Relaxed structures from a DFT study of these cases:
- a 2-atom Sn cluster on Ru(0001), with a full layer of H in fcc hollows
- a single Sn adatom on Ru(0001), with a full layer of H in fcc hollows
- a 3-atom Sn cluster on Ru(0001), with a full layer of H in fcc hollows
- a 4-atom Sn cluster on Ru(0001), with a full layer of H in fcc hollows
- a 5-atom Sn cluster on Ru(0001), with a full layer of H in fcc hollows
- a 6-atom Sn cluster on Ru(0001), with a full layer of H in fcc hollows

They can include metastable forms and reference structures, such as a clean host or a free molecule. Learned potentials proposed many of the starting structures, and made any amorphous part.

A slab (H16Ru64Sn6), relaxed in r2SCAN+rVV10 with the first 32 atoms held:
86
Lattice="10.788 0 0 -5.394 9.3427 0 0 0 25.9" pbc="T T F"
Ru -0.002 1.559 2
Ru 2.695 1.559 2
Ru 5.392 1.559 2
Ru 8.089 1.559 2
Ru -1.35 3.894 2
Ru 1.347 3.894 2
Ru 4.044 3.894 2
Ru 6.741 3.894 2
Ru -2.699 6.23 2
Ru -0.002 6.23 2
Ru 2.695 6.23 2
Ru 5.392 6.23 2
Ru -4.047 8.566 2
Ru -1.35 8.566 2
Ru 1.347 8.566 2
Ru 4.044 8.566 2
Ru 1.347 0.78 4.126
Ru 4.044 0.78 4.126
Ru 6.741 0.78 4.126
Ru 9.438 0.78 4.126
Ru -0.002 3.116 4.126
Ru 2.695 3.116 4.126
Ru 5.392 3.116 4.126
Ru 8.089 3.116 4.126
Ru -1.35 5.452 4.126
Ru 1.347 5.452 4.126
Ru 4.044 5.452 4.126
Ru 6.741 5.452 4.126
Ru -2.699 7.787 4.126
Ru -0.002 7.787 4.126
Ru 2.695 7.787 4.126
Ru 5.392 7.787 4.126
Ru 5.395 1.546 6.209
Ru 8.086 1.547 6.21
Ru -0.008 1.562 6.213
Ru 2.701 1.562 6.213
Ru -1.341 3.903 6.21
Ru 1.347 3.892 6.216
Ru 4.034 3.903 6.21
Ru 6.741 3.894 6.186
Ru -2.686 6.234 6.21
Ru 5.38 6.234 6.21
Ru -4.048 8.559 6.213
Ru -1.352 8.567 6.216
Ru 4.046 8.567 6.216
Ru -0.009 6.226 6.257
Ru 2.702 6.226 6.257
Ru 1.347 8.574 6.257
Ru 1.347 0.78 8.333
Ru 5.452 3.15 8.287
Ru 8.03 3.15 8.288
Ru 6.741 5.383 8.287
Ru 4.047 0.753 8.37
Ru 6.74 0.78 8.436
Ru 9.435 0.753 8.372
Ru 0.02 3.132 8.372
Ru 2.673 3.132 8.373
Ru 1.347 5.411 8.389
Ru -1.35 5.452 8.437
Ru 4.043 5.452 8.437
Ru -2.674 7.799 8.372
Ru -0.038 7.808 8.39
Ru 2.731 7.808 8.389
Ru 5.367 7.798 8.372
H 1.346 7.009 9.239
H 4.122 2.385 9.262
H 9.358 2.384 9.263
H 6.74 6.918 9.262
H 0.137 1.477 9.386
H 2.55 1.488 9.386
H 6.742 2.389 9.377
H 5.436 4.647 9.376
H 8.047 4.647 9.377
H -4.044 8.727 9.386
H 8.134 0.848 9.526
H 5.348 0.852 9.524
H -0.711 4.212 9.526
H 3.406 4.211 9.526
H -2.109 6.622 9.526
H 4.802 6.623 9.525
Sn 1.345 3.327 10.742
Sn -1.845 8.854 10.741
Sn 4.537 8.851 10.742
Sn -0.262 6.085 10.874
Sn 2.952 6.082 10.873
Sn 1.346 8.866 10.873

A slab (H16Ru64Sn6), relaxed in r2SCAN+rVV10 with the first 32 atoms held:
86
Lattice="10.788 0 0 -5.394 9.3427 0 0 0 25.9" pbc="T T F"
Ru -0.002 1.559 2
Ru 2.695 1.559 2
Ru 5.392 1.559 2
Ru 8.089 1.559 2
Ru -1.35 3.894 2
Ru 1.347 3.894 2
Ru 4.044 3.894 2
Ru 6.741 3.894 2
Ru -2.699 6.23 2
Ru -0.002 6.23 2
Ru 2.695 6.23 2
Ru 5.392 6.23 2
Ru -4.047 8.566 2
Ru -1.35 8.566 2
Ru 1.347 8.566 2
Ru 4.044 8.566 2
Ru 1.347 0.78 4.126
Ru 4.044 0.78 4.126
Ru 6.741 0.78 4.126
Ru 9.438 0.78 4.126
Ru -0.002 3.116 4.126
Ru 2.695 3.116 4.126
Ru 5.392 3.116 4.126
Ru 8.089 3.116 4.126
Ru -1.35 5.452 4.126
Ru 1.347 5.452 4.126
Ru 4.044 5.452 4.126
Ru 6.741 5.452 4.126
Ru -2.699 7.787 4.126
Ru -0.002 7.787 4.126
Ru 2.695 7.787 4.126
Ru 5.392 7.787 4.126
Ru -0.003 1.552 6.236
Ru 2.692 1.554 6.207
Ru 5.39 1.567 6.213
Ru 8.093 1.562 6.232
Ru -1.358 3.897 6.235
Ru 1.347 3.895 6.231
Ru 4.05 3.904 6.249
Ru 6.74 3.883 6.23
Ru -2.68 6.219 6.212
Ru -0.008 6.231 6.208
Ru 2.706 6.232 6.25
Ru 5.361 6.213 6.244
Ru -4.049 8.589 6.212
Ru -1.348 8.568 6.191
Ru 1.351 8.56 6.212
Ru 4.034 8.572 6.23
H -4.041 7.013 7.42
Ru 4.037 0.745 8.295
Ru 1.379 0.823 8.317
Ru 6.723 0.77 8.297
Ru -0.006 3.114 8.335
Ru -1.298 5.459 8.316
Ru -0.037 7.801 8.297
Ru 9.432 0.796 8.386
Ru 2.693 3.076 8.361
Ru 5.395 3.106 8.427
Ru 8.1 3.105 8.39
Ru 4.001 5.427 8.409
Ru 6.767 5.431 8.424
Ru 1.309 5.47 8.362
Ru -2.667 7.806 8.436
Ru 2.688 7.797 8.424
Ru 5.388 7.821 8.426
H 0.101 0.092 9.319
H 4.088 2.164 9.317
H 2.546 4.589 9.298
H -2.568 4.718 9.319
H 1.22 7.136 9.315
H 2.734 0.03 9.402
H 5.396 0.005 9.369
H 7.959 0.088 9.376
H 6.752 2.183 9.375
H -1.339 2.345 9.396
H 1.313 2.319 9.398
H -0.036 4.654 9.398
H 5.396 4.779 9.359
H -1.306 7.029 9.402
H 4.134 6.961 9.358
Sn -3.941 7.069 10.645
Sn 6.959 3.838 10.937
Sn 4.104 8.783 10.935
Sn 3.868 3.578 10.961
Sn 2.325 6.239 10.961
Sn 4.957 5.988 12.602

A slab (H16Ru64Sn6), relaxed in r2SCAN+rVV10 with the first 32 atoms held:
86
Lattice="10.788 0 0 -5.394 9.3427 0 0 0 25.9" pbc="T T F"
Ru -0.002 1.559 2
Ru 2.695 1.559 2
Ru 5.392 1.559 2
Ru 8.089 1.559 2
Ru -1.35 3.894 2
Ru 1.347 3.894 2
Ru 4.044 3.894 2
Ru 6.741 3.894 2
Ru -2.699 6.23 2
Ru -0.002 6.23 2
Ru 2.695 6.23 2
Ru 5.392 6.23 2
Ru -4.047 8.566 2
Ru -1.35 8.566 2
Ru 1.347 8.566 2
Ru 4.044 8.566 2
Ru 1.347 0.78 4.126
Ru 4.044 0.78 4.126
Ru 6.741 0.78 4.126
Ru 9.438 0.78 4.126
Ru -0.002 3.116 4.126
Ru 2.695 3.116 4.126
Ru 5.392 3.116 4.126
Ru 8.089 3.116 4.126
Ru -1.35 5.452 4.126
Ru 1.347 5.452 4.126
Ru 4.044 5.452 4.126
Ru 6.741 5.452 4.126
Ru -2.699 7.787 4.126
Ru -0.002 7.787 4.126
Ru 2.695 7.787 4.126
Ru 5.392 7.787 4.126
Ru -0.003 1.563 6.237
Ru 2.702 1.554 6.195
Ru 5.393 1.557 6.229
Ru 8.09 1.559 6.248
Ru -1.352 3.896 6.229
Ru 1.346 3.888 6.206
Ru 4.046 3.893 6.229
Ru 6.744 3.878 6.244
Ru -2.68 6.213 6.211
Ru 0.001 6.229 6.208
Ru 2.701 6.24 6.226
Ru 5.379 6.215 6.209
Ru -4.05 8.582 6.208
Ru -1.339 8.577 6.219
Ru 1.356 8.571 6.223
Ru 4.027 8.566 6.239
H -4.008 7.009 7.409
Ru 1.383 0.817 8.318
Ru 4.003 0.782 8.326
Ru 2.687 3.067 8.333
Ru -1.286 5.492 8.319
Ru 1.289 5.467 8.291
Ru 4.063 5.453 8.339
Ru -0.025 7.754 8.308
Ru 6.759 0.791 8.434
Ru 9.433 0.779 8.377
Ru 0.023 3.111 8.442
Ru 5.361 3.113 8.416
Ru 8.131 3.079 8.396
Ru 6.716 5.446 8.438
Ru -2.658 7.796 8.432
Ru 5.366 7.761 8.377
Ru 2.697 7.768 8.476
H 6.766 3.746 9.329
H 2.765 4.646 9.268
H -2.597 4.766 9.317
H -5.246 9.309 9.277
H -0.065 9.284 9.313
H 2.713 0.017 9.397
H 3.828 2.278 9.447
H -0.055 4.72 9.397
H 1.323 6.973 9.372
H -1.313 7.066 9.418
H 5.83 1.783 9.518
H 1.429 3.345 9.529
H 3.409 6.509 9.539
H -1.31 2.93 9.58
H 1.893 8.941 9.56
Sn -3.884 7.103 10.628
Sn 0.565 1.712 10.737
Sn 5.035 4.63 10.668
Sn 7.825 1.765 10.778
Sn 3.931 8.386 10.778
Sn 5.155 6.648 12.871

A slab (H16Ru64Sn6), relaxed in r2SCAN+rVV10 with the first 32 atoms held:
86
Lattice="10.788 0 0 -5.394 9.3427 0 0 0 25.9" pbc="T T F"
Ru -0.002 1.559 2
Ru 2.695 1.559 2
Ru 5.392 1.559 2
Ru 8.089 1.559 2
Ru -1.35 3.894 2
Ru 1.347 3.894 2
Ru 4.044 3.894 2
Ru 6.741 3.894 2
Ru -2.699 6.23 2
Ru -0.002 6.23 2
Ru 2.695 6.23 2
Ru 5.392 6.23 2
Ru -4.047 8.566 2
Ru -1.35 8.566 2
Ru 1.347 8.566 2
Ru 4.044 8.566 2
Ru 1.347 0.78 4.126
Ru 4.044 0.78 4.126
Ru 6.741 0.78 4.126
Ru 9.438 0.78 4.126
Ru -0.002 3.116 4.126
Ru 2.695 3.116 4.126
Ru 5.392 3.116 4.126
Ru 8.089 3.116 4.126
Ru -1.35 5.452 4.126
Ru 1.347 5.452 4.126
Ru 4.044 5.452 4.126
Ru 6.741 5.452 4.126
Ru -2.699 7.787 4.126
Ru -0.002 7.787 4.126
Ru 2.695 7.787 4.126
Ru 5.392 7.787 4.126
Ru -0.004 1.558 6.241
Ru 2.696 1.558 6.209
Ru 5.391 1.563 6.218
Ru 8.091 1.561 6.226
Ru -1.351 3.895 6.235
Ru 1.349 3.894 6.241
Ru 4.052 3.903 6.247
Ru 6.739 3.877 6.217
Ru -2.671 6.221 6.191
Ru -0.004 6.227 6.227
Ru 5.36 6.216 6.222
Ru -4.044 8.59 6.194
Ru -1.347 8.567 6.189
Ru 1.352 8.564 6.229
Ru 4.031 8.572 6.234
Ru 2.703 6.234 6.274
H -4.033 7.033 7.396
Ru 4.044 0.749 8.303
Ru 1.398 0.783 8.298
Ru 6.73 0.795 8.322
Ru 8.091 3.1 8.333
Ru -1.346 5.455 8.323
Ru -0.036 7.801 8.305
Ru 9.413 0.799 8.385
Ru -0.014 3.123 8.399
Ru 2.694 3.072 8.379
Ru 5.4 3.104 8.418
Ru 4.053 5.438 8.405
Ru 6.774 5.431 8.355
Ru 1.303 5.461 8.392
Ru -2.667 7.796 8.44
Ru 5.395 7.818 8.402
Ru 2.683 7.801 8.461
H 2.683 4.646 9.23
H 0.107 0.101 9.298
H 4.09 2.163 9.336
H 4.158 6.985 9.349
H 1.197 7.127 9.344
H 2.736 0.006 9.416
H 5.399 0.007 9.371
H 7.968 0.093 9.386
H 1.324 2.175 9.362
H 6.76 2.316 9.402
H 9.413 2.355 9.398
H 8.066 4.646 9.382
H -0.135 4.704 9.398
H 5.561 4.71 9.392
H -1.31 7.037 9.412
Sn -3.983 6.898 10.589
Sn 4.315 3.736 10.93
Sn 4.218 8.897 10.943
Sn 1.157 3.585 10.97
Sn 2.503 6.335 10.963
Sn 4.982 6.122 12.706

A slab (H16Ru64Sn6), relaxed in RPBE with the first 32 atoms held:
86
Lattice="10.788 0 0 -5.394 9.3427 0 0 0 25.9" pbc="T T F"
Ru -0.002 1.559 2
Ru 2.695 1.559 2
Ru 5.392 1.559 2
Ru 8.089 1.559 2
Ru -1.35 3.894 2
Ru 1.347 3.894 2
Ru 4.044 3.894 2
Ru 6.741 3.894 2
Ru -2.699 6.23 2
Ru -0.002 6.23 2
Ru 2.695 6.23 2
Ru 5.392 6.23 2
Ru -4.047 8.566 2
Ru -1.35 8.566 2
Ru 1.347 8.566 2
Ru 4.044 8.566 2
Ru 1.347 0.78 4.126
Ru 4.044 0.78 4.126
Ru 6.741 0.78 4.126
Ru 9.438 0.78 4.126
Ru -0.002 3.116 4.126
Ru 2.695 3.116 4.126
Ru 5.392 3.116 4.126
Ru 8.089 3.116 4.126
Ru -1.35 5.452 4.126
Ru 1.347 5.452 4.126
Ru 4.044 5.452 4.126
Ru 6.741 5.452 4.126
Ru -2.699 7.787 4.126
Ru -0.002 7.787 4.126
Ru 2.695 7.787 4.126
Ru 5.392 7.787 4.126
Ru -0.019 1.569 6.241
Ru 2.713 1.569 6.241
Ru -4.047 8.546 6.241
Ru 5.392 1.55 6.259
Ru 8.09 1.55 6.259
Ru -1.343 3.898 6.259
Ru 1.347 3.898 6.262
Ru 4.036 3.898 6.259
Ru 6.741 3.894 6.287
Ru -2.692 6.235 6.259
Ru -0.006 6.228 6.315
Ru 2.7 6.228 6.315
Ru 5.386 6.235 6.259
Ru -1.347 8.564 6.262
Ru 1.347 8.571 6.315
Ru 4.041 8.564 6.262
Ru 1.347 0.78 8.307
Ru 5.426 3.135 8.388
Ru 8.055 3.135 8.388
Ru 6.741 5.412 8.388
Ru 4.044 0.76 8.474
Ru 6.741 0.786 8.547
Ru 9.438 0.76 8.473
Ru 0.015 3.126 8.473
Ru 2.678 3.126 8.473
Ru -1.355 5.449 8.548
Ru 1.347 5.417 8.485
Ru 4.049 5.449 8.548
Ru -2.681 7.797 8.473
Ru -0.032 7.805 8.485
Ru 2.726 7.805 8.485
Ru 5.375 7.797 8.474
H 1.347 7.009 9.4
H 0.23 0.135 9.457
H 2.466 0.139 9.457
H 1.344 2.072 9.456
H -1.214 2.259 9.48
H 3.908 2.259 9.48
H 6.741 2.409 9.481
H 5.454 4.637 9.481
H 8.028 4.637 9.481
H -4.047 7.166 9.481
H 5.333 0.94 9.637
H 8.149 0.94 9.637
H -0.784 4.152 9.637
H 3.478 4.152 9.637
H -2.193 6.591 9.637
H 4.887 6.591 9.637
Sn 1.348 3.446 11.033
Sn -0.313 6.049 11.044
Sn 3.007 6.051 11.043
Sn -1.739 8.789 11.033
Sn 4.432 8.791 11.033
Sn 1.346 8.926 11.044

A slab (H16Ru64Sn6), relaxed in PBEsol with the first 32 atoms held:
86
Lattice="10.788 0 0 -5.394 9.3427 0 0 0 25.9" pbc="T T F"
Ru -0.002 1.559 2
Ru 2.695 1.559 2
Ru 5.392 1.559 2
Ru 8.089 1.559 2
Ru -1.35 3.894 2
Ru 1.347 3.894 2
Ru 4.044 3.894 2
Ru 6.741 3.894 2
Ru -2.699 6.23 2
Ru -0.002 6.23 2
Ru 2.695 6.23 2
Ru 5.392 6.23 2
Ru -4.047 8.566 2
Ru -1.35 8.566 2
Ru 1.347 8.566 2
Ru 4.044 8.566 2
Ru 1.347 0.78 4.126
Ru 4.044 0.78 4.126
Ru 6.741 0.78 4.126
Ru 9.438 0.78 4.126
Ru -0.002 3.116 4.126
Ru 2.695 3.116 4.126
Ru 5.392 3.116 4.126
Ru 8.089 3.116 4.126
Ru -1.35 5.452 4.126
Ru 1.347 5.452 4.126
Ru 4.044 5.452 4.126
Ru 6.741 5.452 4.126
Ru -2.699 7.787 4.126
Ru -0.002 7.787 4.126
Ru 2.695 7.787 4.126
Ru 5.392 7.787 4.126
Ru -0.02 1.569 6.189
Ru 2.714 1.569 6.189
Ru 5.391 1.551 6.209
Ru 8.091 1.551 6.209
Ru -1.343 3.897 6.209
Ru 1.347 3.898 6.209
Ru 4.036 3.897 6.209
Ru 6.741 3.894 6.227
Ru -2.693 6.235 6.209
Ru 5.386 6.235 6.209
Ru -4.047 8.544 6.189
Ru -1.348 8.564 6.209
Ru 4.041 8.564 6.209
Ru -0.006 6.228 6.253
Ru 2.699 6.228 6.253
Ru 1.347 8.57 6.253
Ru 1.347 0.78 8.213
Ru 5.43 3.138 8.296
Ru 8.051 3.138 8.296
Ru 6.741 5.408 8.296
Ru 4.042 0.759 8.359
Ru 6.741 0.789 8.411
Ru 9.44 0.759 8.358
Ru 0.017 3.125 8.358
Ru 2.676 3.124 8.358
Ru -1.357 5.447 8.411
Ru 1.347 5.411 8.378
Ru 4.051 5.447 8.411
Ru -2.682 7.8 8.358
Ru -0.037 7.808 8.378
Ru 2.731 7.808 8.378
Ru 5.375 7.8 8.359
H 1.347 7.009 9.243
H 0.224 0.131 9.34
H 2.472 0.136 9.34
H 1.344 2.079 9.338
H -1.222 2.264 9.354
H 3.916 2.264 9.354
H 6.741 2.396 9.367
H 5.443 4.644 9.367
H 8.039 4.644 9.367
H -4.047 7.157 9.354
H 5.34 0.981 9.499
H 8.141 0.981 9.499
H -0.824 4.139 9.499
H 3.517 4.138 9.499
H -2.224 6.564 9.499
H 4.918 6.564 9.499
Sn 1.348 3.518 10.817
Sn -0.28 6.068 10.82
Sn 2.974 6.07 10.82
Sn -1.676 8.753 10.817
Sn 4.369 8.754 10.817
Sn 1.346 8.888 10.82

A slab (H16Ru64Sn6), relaxed in RPBE with the first 32 atoms held:
86
Lattice="10.788 0 0 -5.394 9.3427 0 0 0 25.9" pbc="T T F"
Ru -0.002 1.559 2
Ru 2.695 1.559 2
Ru 5.392 1.559 2
Ru 8.089 1.559 2
Ru -1.35 3.894 2
Ru 1.347 3.894 2
Ru 4.044 3.894 2
Ru 6.741 3.894 2
Ru -2.699 6.23 2
Ru -0.002 6.23 2
Ru 2.695 6.23 2
Ru 5.392 6.23 2
Ru -4.047 8.566 2
Ru -1.35 8.566 2
Ru 1.347 8.566 2
Ru 4.044 8.566 2
Ru 1.347 0.78 4.126
Ru 4.044 0.78 4.126
Ru 6.741 0.78 4.126
Ru 9.438 0.78 4.126
Ru -0.002 3.116 4.126
Ru 2.695 3.116 4.126
Ru 5.392 3.116 4.126
Ru 8.089 3.116 4.126
Ru -1.35 5.452 4.126
Ru 1.347 5.452 4.126
Ru 4.044 5.452 4.126
Ru 6.741 5.452 4.126
Ru -2.699 7.787 4.126
Ru -0.002 7.787 4.126
Ru 2.695 7.787 4.126
Ru 5.392 7.787 4.126
Ru -1.348 8.567 6.241
Ru -0.003 1.552 6.281
Ru 2.692 1.557 6.258
Ru 5.39 1.565 6.259
Ru 8.095 1.562 6.282
Ru -1.356 3.897 6.281
Ru 1.348 3.895 6.274
Ru 4.049 3.903 6.298
Ru 6.74 3.886 6.28
Ru -2.683 6.219 6.257
Ru -0.005 6.228 6.258
Ru 2.705 6.23 6.298
Ru 5.365 6.214 6.296
Ru -4.049 8.586 6.257
Ru 1.351 8.561 6.259
Ru 4.036 8.569 6.28
H -4.045 7.01 7.505
Ru 1.369 0.816 8.404
Ru 4.042 0.754 8.384
Ru 6.728 0.773 8.386
Ru -0.008 3.112 8.425
Ru -1.308 5.453 8.404
Ru -0.025 7.798 8.384
Ru 9.435 0.793 8.481
Ru 2.695 3.086 8.464
Ru 5.393 3.107 8.516
Ru 8.099 3.107 8.48
Ru 4.012 5.433 8.485
Ru 6.761 5.43 8.539
Ru 1.32 5.466 8.464
Ru -2.668 7.805 8.534
Ru 2.688 7.792 8.517
Ru 5.384 7.816 8.539
H 4.066 2.176 9.447
H 1.217 7.107 9.448
H 2.734 0.035 9.504
H 5.396 0.003 9.467
H 0.101 0.09 9.461
H 7.971 0.089 9.493
H 6.755 2.192 9.493
H -1.335 2.346 9.51
H 1.318 2.321 9.5
H 2.573 4.602 9.458
H -2.571 4.718 9.461
H -0.03 4.656 9.5
H 5.389 4.772 9.512
H -1.302 7.026 9.504
H 4.131 6.955 9.513
Sn -3.911 7.087 10.824
Sn 3.822 3.516 11.226
Sn 6.944 3.84 11.17
Sn 2.259 6.226 11.225
Sn 4.099 8.768 11.169
Sn 4.968 5.983 12.857

A slab (H16Ru64Sn6), relaxed in PBEsol with the first 32 atoms held:
86
Lattice="10.788 0 0 -5.394 9.3427 0 0 0 25.9" pbc="T T F"
Ru -0.002 1.559 2
Ru 2.695 1.559 2
Ru 5.392 1.559 2
Ru 8.089 1.559 2
Ru -1.35 3.894 2
Ru 1.347 3.894 2
Ru 4.044 3.894 2
Ru 6.741 3.894 2
Ru -2.699 6.23 2
Ru -0.002 6.23 2
Ru 2.695 6.23 2
Ru 5.392 6.23 2
Ru -4.047 8.566 2
Ru -1.35 8.566 2
Ru 1.347 8.566 2
Ru 4.044 8.566 2
Ru 1.347 0.78 4.126
Ru 4.044 0.78 4.126
Ru 6.741 0.78 4.126
Ru 9.438 0.78 4.126
Ru -0.002 3.116 4.126
Ru 2.695 3.116 4.126
Ru 5.392 3.116 4.126
Ru 8.089 3.116 4.126
Ru -1.35 5.452 4.126
Ru 1.347 5.452 4.126
Ru 4.044 5.452 4.126
Ru 6.741 5.452 4.126
Ru -2.699 7.787 4.126
Ru -0.002 7.787 4.126
Ru 2.695 7.787 4.126
Ru 5.392 7.787 4.126
Ru -0.003 1.553 6.228
Ru 2.692 1.555 6.2
Ru 5.39 1.566 6.206
Ru 8.094 1.562 6.225
Ru -1.356 3.896 6.227
Ru 1.348 3.895 6.226
Ru 4.05 3.903 6.242
Ru 6.741 3.884 6.225
Ru -2.679 6.217 6.205
Ru -0.006 6.23 6.201
Ru 2.706 6.231 6.242
Ru 5.36 6.212 6.237
Ru -4.049 8.589 6.205
Ru -1.346 8.568 6.184
Ru 1.352 8.56 6.206
Ru 4.035 8.572 6.225
H -4.045 7.01 7.4
Ru 4.038 0.746 8.283
Ru 1.378 0.821 8.305
Ru 6.725 0.771 8.286
Ru -0.007 3.113 8.324
Ru -1.3 5.458 8.305
Ru -0.034 7.799 8.283
Ru 9.435 0.796 8.375
Ru 2.696 3.073 8.351
Ru 5.398 3.105 8.404
Ru 8.102 3.106 8.375
Ru 4.002 5.427 8.396
Ru 6.768 5.427 8.406
Ru 1.31 5.473 8.351
Ru -2.665 7.806 8.404
Ru 2.689 7.797 8.405
Ru 5.385 7.822 8.406
H 0.109 0.095 9.319
H 4.097 2.153 9.319
H 2.536 4.581 9.292
H -2.562 4.723 9.319
H 1.215 7.147 9.318
H 2.73 0.033 9.386
H 5.393 0.003 9.351
H 7.961 0.091 9.369
H 6.754 2.182 9.369
H -1.336 2.345 9.39
H 1.318 2.322 9.385
H -0.03 4.656 9.385
H 5.395 4.79 9.365
H -1.306 7.022 9.387
H 4.146 6.952 9.365
Sn -3.931 7.075 10.618
Sn 3.873 3.59 10.93
Sn 6.955 3.853 10.919
Sn 2.345 6.235 10.929
Sn 4.115 8.772 10.919
Sn 4.963 5.984 12.567
